DFT results

| formula | symmetry | functional | remark | m_h* (harmonic average over directions) [m0] |
|---|---|---|---|---|
| rhombohedral Al1 Cu1 F6 | R3̄, #148 | r2SCAN | doubtful | 5.303 |
| B1 caesium fluoride | - | TASK | - | 1.694 |